Simulation summary

With r2SCAN, we obtain for HfO2 + 6.25 at.% La (cation basis), orthorhombic Pbca, antipolar, with 1.56% of O sites empty to balance the dopant charge (on a (001) polar-phase template at -3% epitaxial strain, in its own energetically favored orientation, one Hf30La2O63 quasirandom configuration) (remark: not checked against measurements) a computed energy gap (counting any defect levels) of 4.20 eV.

With r2SCAN+rVV10, we obtain for Sb2Te3 (R-3m) (tetradymite structure, in shear on (0001) along [1-100], other stresses relaxed) a length of the most stretched Sb–Te bond at 0% shear strain of 3.005 Å, a length of the most stretched Sb–Te bond at 1.4% shear strain of 3.004 Å, a length of the most stretched Sb–Te bond at 3.5% shear strain of 3.007 Å, a length of the most stretched Sb–Te bond at 4.4% shear strain of 3.006 Å, a length of the most stretched Sb–Te bond at 5.2% shear strain of 3.007 Å and a length of the most stretched Sb–Te bond at 6.1% shear strain of 3.006 Å.

Calculations on the reaction SiCl4 → SiCl3* + Cl* (dissociative adsorption) on bare α-Al2O3(0001) (1.37 nm² cell) with RPBE//r2SCAN+rVV10 (remark: not checked against measurements) yield a binding energy of the reactant to the surface (negative if bound) of 0.15 eV, an E_rxn of the product vs. separated reactants of -1.05 eV and a reaction energy referenced to the separated reactants, for the most favourable site found of -0.80 eV.

With PBEsol ΔSCF on r2SCAN+rVV10 geometries, we obtain for an O atom (bonded to 3 Ti of the surface; one of 2 alike) of reacted RuO4 (split into ORu (on Ti) and 3 × O (on Ti)) on adsorbate-free Ti(0001) (adsorbed at a surface density of 0.84 × 10¹⁴ per cm²) (remark: not checked against measurements; other products may be lower) an O 1s BE shift (after adding the work function of the surface without adsorbates, reference: O attached to Ru in RuO4 vapor) of -4.32 eV.

With RPBE//rev-vdW-DF2, we obtain for the reaction Ni(iPr-amd)2* → Ni(CH3CH(CH3)NC(CH3)NC(CH3)CH3)(iPr-amd)* + H* on Al/Ni-terminated NiAl(110) precovered with 21.9 Ni per nm² (1.64 nm² cell, iPr-amd: N,N'-diisopropylacetamidinate) (remark: may include the slab's own magnetism; the program warned about an electronic state; the clean surface was searched harder than the layer; it binds differently on the clean surface) a change in transition-state energy from the clean surface, with both energies relative to the gas of -2.09 eV.

Calculations on H_i defect in amorphous In-Si-Zn oxide, cation ratio In:Si:Zn = 3:1:2 (structure 4, 145 atoms per cell) with HSE06 (relaxed in HSE06) + transition-state theory with r2SCAN prefactors (remark: a learned potential made the glass; the activation energy is too high, to judge by measurements on In-Ga-Zn oxides) yield an activation energy for defect diffusion (charge +1, 100–400 °C) of 1.13 eV and a log10 of the pre-exponential factor of the diffusion coefficient in cm²/s, q = +1, from 100 to 400 °C of -1.4.

Calculations on RuO4 adsorbed on Al/Ru-terminated RuAl(110) with optB88-vdW//rev-vdW-DF2 (remark: the same calculation in rev-vdW-DF2 missed its lab check on binding energies) yield an adsorption Gibbs free energy ΔG_ads(T, p) at T = 200 °C and p = 10 Pa, harmonic approximation of -5.33 eV, an adsorption Gibbs free energy ΔG_ads(T, p) at T = 300 °C and p = 10 Pa, harmonic approximation of -5.06 eV and an adsorption Gibbs free energy ΔG_ads(T, p) at T = 400 °C and p = 10 Pa, harmonic approximation of -4.79 eV.

Calculations on the scandium-tantalum pair (Sc_{Hf}–Ta_{Hf}) in monoclinic HfO2 (P21/c) (charge +1, spin 1/2, about C1 symmetry, nucleus: Hf with 7 O at 2.04 to 2.21 Å, 2.14 Å from the atom with the most spin) with HSE06 yield a net unpaired spin inside the atomic Voronoi polyhedron of -0.013 electrons, a net s-electron spin within the atom's projector augmented-wave sphere of -0.001 electrons, an integrated p spin density inside the atomic PAW sphere of -0.001 electrons and a d-projected spin magnetization within the atom's PAW sphere of -0.014 electrons.